compound	case	theory	remark	result
the aqueous cleavage of the Si-O bond of Si(OH)3-OAl(OH)2(H2O) (a cluster model of a silicate of Al) by F⁻	3 further explicit waters, etchant at 1 mol/L, an alternative to the lowest path found, associative path	ωB97M-V/C-PCM//B3LYP-D4	this method missed its lab check; the metal has fewer neighbors than in many solids, so may react far more easily than its film; the metal may hold too few waters; forms with a further bridge, which can be much lower, were left out	Gibbs energy barrier at 25 °C (largest rise from the reactants or any minimum reached first) 67.5 kJ/mol
the aqueous cleavage of the Ge-N bond of Ge(OH)3-NH2 (a cluster model of the oxidised surface of a nitride of Ge) by HF with H3O⁺	3 further explicit waters, etchant at 1 mol/L, its parts already together, associative path	ωB97M-V/SMD//B3LYP-D4	this method missed its lab check	Gibbs energy barrier at 25 °C (largest rise from the reactants or any minimum reached first) 53.6 kJ/mol; log10 of the Eyring rate per bond in s⁻¹ (25 °C, 1 mol/L of preassociated etchant) 3.4
reaction in which H2O2 in water oxidizes the silicon–germanium bond of the SiGe model cluster Si(GeH3)2(OH)-GeH3	3 additional explicit waters, etchant concentration 1 mol L⁻¹, via a stepwise oxidation mechanism, not the lowest route located	PBE0-D3(BJ)/SMD//B3LYP-D4	this method missed its lab check; ωB97M-V's barriers for Ge and SiGe are far above those from measured etch rates	Gibbs energy barrier at 25 °C (largest rise from the reactants or any minimum reached first) 83.6 kJ/mol
acidic hydrolysis of Si(CH3)3-OSi(CH3)3 at the Si-O bond by H3O⁺ in aqueous solution	3 additional explicit water molecules, 1 M etchant, direct pathway without adduct formation	PBE0-D3(BJ)/SMD//B3LYP-D4	this method missed its lab check; a structure keeps a stray imaginary mode; probably too high, as the hydronium must stay beside the bond	Gibbs energy barrier at 25 °C (largest rise from the reactants or any minimum reached first) 91.6 kJ/mol; log10 of the Eyring rate per bond in s⁻¹ (25 °C, 1 mol/L of etchant) -3.3
Si–O scission in Si(OH)3-OH by NH3(aq)	3 additional explicit waters, etchant concentration 1 mol/L, associative mechanism, alternative to the lowest-energy path located	LC-ωPBE-D3(BJ)/SMD//B3LYP-D4	this method missed its lab check	Gibbs energy barrier at 25 °C (largest rise from the reactants or any minimum reached first) 113.5 kJ/mol
the aqueous cleavage of the Si-N bond of SiF3-NHSiH3 (a cluster model of silicon nitride) by water (helped by H2PO4⁻)	3 further explicit waters, etchant at 1 mol/L, associative path	ωB97M-V/C-PCM//B3LYP-D4	this method missed its lab check; ωB97M-V's Si-N barriers are far below those from measured etch rates	Gibbs energy barrier at 25 °C (largest rise from the reactants or any minimum reached first) 47.2 kJ/mol; log10 of the Eyring rate per bond in s⁻¹ (25 °C, 1 mol/L of etchant) 4.5
the aqueous cleavage of the Si-C bond of Si(OH)2F-CH2SiH3 (a cluster model of SiC or SiCO) by HF2⁻	3 further explicit waters, etchant at 1 mol/L, an alternative to the lowest path found, associative path	LC-ωPBE-D3(BJ)/SMD//B3LYP-D4	this method missed its lab check	Gibbs energy barrier at 25 °C (largest rise from the reactants or any minimum reached first) 147.8 kJ/mol
HF2⁻ attack on a SiH2(GeH3)-GeH3 cluster representing SiGe with Si–Ge bond rupture in aqueous medium	3 additional explicit waters, etchant concentration 1 mol/L, associative mechanism, alternative to the lowest-energy path located	ωB97M-V/SMD//B3LYP-D4	this method missed its lab check; rough, as a constrained structure stands in for a saddle; ωB97M-V's barriers for Ge and SiGe are far above those from measured etch rates	Gibbs energy barrier at 25 °C (largest rise from the reactants or any minimum reached first) 84.5 kJ/mol
aqueous cleavage of the Si-F bond of Si(SiH3)3-F (a cluster model of silicon after a halogen's etch) by water (helped by NH4⁺)	3 additional explicit waters, etchant concentration 1 mol/L, associative mechanism, alternative to the lowest-energy path located	LC-ωPBE-D3(BJ)/SMD//B3LYP-D4	this method missed its lab check	Gibbs energy barrier at 25 °C (largest rise from the reactants or any minimum reached first) 76.4 kJ/mol
breaking of the Si–N bond by aqueous HF in a Si(OSiH3)3-NHSiH3 cluster representing silicon oxynitride	3 additional explicit waters, etchant concentration 1 mol/L, associative mechanism, alternative to the lowest-energy path located	ωB97M-V/C-PCM//B3LYP-D4	this method missed its lab check; ωB97M-V's Si-N barriers are far below those from measured etch rates	Gibbs energy barrier at 25 °C (largest rise from the reactants or any minimum reached first) 70.1 kJ/mol
the aqueous oxidation of the Ge-Si bond of GeF3-SiH3 (a cluster model of SiGe) by peracetic acid	3 further explicit waters, etchant at 1 mol/L, an alternative to the lowest path found, multistep oxidation	ωB97M-V/SMD//B3LYP-D4	this method missed its lab check; rough, as a constrained structure stands in for a saddle; ωB97M-V's barriers for Ge and SiGe are far above those from measured etch rates	Gibbs energy barrier at 25 °C (largest rise from the reactants or any minimum reached first) 77.9 kJ/mol
HF2⁻ attack on a GeH(SiH3)2-SiH3 cluster representing SiGe with Ge–Si bond rupture in aqueous medium	3 additional explicit water molecules, 1 M etchant, direct pathway without adduct formation	ωB97M-V/C-PCM//B3LYP-D4	this method missed its lab check; ωB97M-V's barriers for Ge and SiGe are far above those from measured etch rates	Gibbs energy barrier at 25 °C (largest rise from the reactants or any minimum reached first) 174.0 kJ/mol; log10 of the Eyring rate per bond in s⁻¹ (25 °C, 1 mol/L of etchant) -17.7
the aqueous cleavage of the Zn-O bond of Zn(OH)(H2O)2-OIn(OH)2(H2O) (a cluster model of an oxide of In, Ga, Zn or Sn, such as IGZO or ITO) by HF2⁻	3 further explicit waters, etchant at 1 mol/L, a path on which the metal first binds the new group	ωB97M-V/SMD//B3LYP-D4	this method missed its lab check; the metal has fewer neighbors than in many solids, so may react far more easily than its film; the metal may hold too few waters; ωB97M-V's barriers on metals are below measured ones; forms with a further bridge, which can be much lower, were left out	Gibbs energy barrier at 25 °C (largest rise from the reactants or any minimum reached first) 36.4 kJ/mol; log10 of the Eyring rate per bond in s⁻¹ (25 °C, 1 mol/L of etchant) 6.4
hydrolysis of the Si–N bond in the silicon nitride cluster model Si(NH2)2F-N(SiH3)2 by water in aqueous solution	microsolvated by 3 additional waters, in pure water, associative channel, not the lowest located	ωB97M-V/C-PCM//B3LYP-D4	this method missed its lab check; ωB97M-V's Si-N barriers are far below those from measured etch rates	Gibbs energy barrier at 25 °C (largest rise from the reactants or any minimum reached first) 80.7 kJ/mol
the aqueous cleavage of the Si-C bond of Si(OH)F2-CH3 (a cluster model of a low-k organosilicate) by HF2⁻	3 further explicit waters, etchant at 1 mol/L, associative path	PBE0-D3(BJ)/SMD//B3LYP-D4	this method missed its lab check; B3LYP-D4 and ωB97M-V disagree, so the saddle may be misplaced	Gibbs energy barrier at 25 °C (largest rise from the reactants or any minimum reached first) 128.2 kJ/mol; log10 of the Eyring rate per bond in s⁻¹ (25 °C, 1 mol/L of etchant) -9.7
the aqueous cleavage of the Si-N bond of Si(NH2)F2-NH2 (a cluster model of silicon nitride) by F⁻	3 further explicit waters, etchant at 1 mol/L, associative path	PBE0-D3(BJ)/SMD//B3LYP-D4	this method missed its lab check; ωB97M-V's Si-N barriers are far below those from measured etch rates	Gibbs energy barrier at 25 °C (largest rise from the reactants or any minimum reached first) 53.8 kJ/mol; log10 of the Eyring rate per bond in s⁻¹ (25 °C, 1 mol/L of etchant) 3.4
Si(NH2)2F-NHSiH3 + H3PO4 reaction in water (Si–N bond breaking, silicon nitride cluster model)	plus 6 explicit H2O, etchant conc. 1 M, proceeding associatively	r²SCAN-D4/SMD//B3LYP-D4	this method missed its lab check; probably overstates the barrier, as another protonated group would leave first; ωB97M-V's Si-N barriers are far below those from measured etch rates	Gibbs energy barrier at 25 °C (largest rise from the reactants or any minimum reached first) 33.5 kJ/mol; log10 of the Eyring rate per bond in s⁻¹ (25 °C, 1 mol/L of etchant) 6.9
the aqueous oxidation of the Si-Si bond of SiH2(OH)-Si(SiH3)(GeH3)2 (a cluster model of SiGe) by peracetic acid	3 further explicit waters, etchant at 1 mol/L, an alternative to the lowest path found, one-step oxidation	ωB97M-V/SMD//B3LYP-D4	this method missed its lab check	Gibbs energy barrier at 25 °C (largest rise from the reactants or any minimum reached first) 90.4 kJ/mol
the aqueous oxidation of the Ge-Si bond of GeF3-SiH3 (a cluster model of SiGe) by HO2⁻	3 further explicit waters, etchant at 1 mol/L, multistep oxidation	r²SCAN-D4/SMD//B3LYP-D4	this method missed its lab check; ωB97M-V's barriers for Ge and SiGe are far above those from measured etch rates	Gibbs energy barrier at 25 °C (largest rise from the reactants or any minimum reached first) 22.7 kJ/mol; log10 of the Eyring rate per bond in s⁻¹ (25 °C, 1 mol/L of etchant) 8.8
aqueous oxidation of the Si-Si bond of Si(OH)F-Si on an edge of a ten-atom cage cut from silicon and capped with H, as on a (100) face (a cluster model of silicon) by peracetic acid	3 additional explicit water molecules, 1 M etchant, stepwise oxidation	ωB97M-V/SMD//B3LYP-D4	this method missed its lab check	Gibbs energy barrier at 25 °C (largest rise from the reactants or any minimum reached first) 67.7 kJ/mol; log10 of the Eyring rate per bond in s⁻¹ (25 °C, 1 mol/L of etchant) 0.9; log10 of the second-order Eyring rate constant per bond in L mol⁻¹ s⁻¹ (25 °C, dilute limit) 0.9
aqueous-phase water attack that cleaves the Si-C bond of a low-k carbon-doped oxide model (the Si(OH)F2-CH3 cluster)	model with 3 extra explicit waters, reacting associatively in pure water	ωB97M-V/SMD//B3LYP-D4	this method missed its lab check	Gibbs energy barrier at 25 °C (largest rise from the reactants or any minimum reached first) 164.6 kJ/mol; log10 of the Eyring rate per bond in s⁻¹ (25 °C, in pure water) -16.0
the aqueous cleavage of the Si-N bond of Si(NHSiH3)2(OH)-NHSiH3 (a cluster model of silicon nitride) by water (helped by H2PO4⁻)	3 further explicit waters, etchant at 1 mol/L, an alternative to the lowest path found, associative path	LC-ωPBE-D3(BJ)/SMD//B3LYP-D4	this method missed its lab check; ωB97M-V's Si-N barriers are far below those from measured etch rates	Gibbs energy barrier at 25 °C (largest rise from the reactants or any minimum reached first) 70.5 kJ/mol
the aqueous cleavage of the Si-N bond of Si(OSiH3)3-NHSiH3 (a cluster model of silicon oxynitride) by H3PO4	3 further explicit waters, etchant at 1 mol/L, associative path	r²SCAN-D4/SMD//B3LYP-D4	this method missed its lab check; ωB97M-V's Si-N barriers are far below those from measured etch rates	Gibbs energy barrier at 25 °C (largest rise from the reactants or any minimum reached first) 57.1 kJ/mol; log10 of the Eyring rate per bond in s⁻¹ (25 °C, 1 mol/L of etchant) 2.8
H3O⁺-mediated Sn–O bond hydrolysis in Sn(OH)3–OSn(OH)3 (SnO2 cluster model) in aqueous solution	3 more waters included explicitly, 1 mol dm⁻³ etchant, proceeds by hydrolysis	PBE0-D3(BJ)/SMD//B3LYP-D4	this method missed its lab check; the metal has fewer neighbors than in many solids, so may react far more easily than its film; the metal may hold too few waters; ωB97M-V's barriers on metals are below measured ones; forms with a further bridge, which can be much lower, were left out	Gibbs energy barrier at 25 °C (largest rise from the reactants or any minimum reached first) 43.3 kJ/mol; log10 of the Eyring rate per bond in s⁻¹ (25 °C, 1 mol/L of etchant) 5.2